Crystal	System	Method	Remark	Result
C on O's site near the interface of amorphous HfO2 on amorphous InGa3Zn2O8	1.9 Å into the amorphous InGa3Zn2O8 from interface 1	TASK	one site in one model; a metastable level in HSE06; the glass itself may hold the carrier; includes a wider rearrangement of the stack; the same calculation in HSE06 missed its lab check	transition level above valence band of amorphous InGa3Zn2O8 (+3/+2) 1.88 eV; transition level above valence band of amorphous InGa3Zn2O8 (-1/-2) 2.07 eV
N_O near the a-Al2O3/a-InGa3Zn2O8 interface	6.3 Å into the amorphous InGa3Zn2O8 from interface 1, at a site bonded to 1 Ga + 2 In + 1 Zn	TASK	one site in one model; a metastable level in HSE06; includes a wider rearrangement of the stack; not converged with the cell's size; its depth differs with its charge; the same calculation in HSE06 missed its lab check	transition level above valence band of amorphous InGa3Zn2O8 (+2/+1) 1.44 eV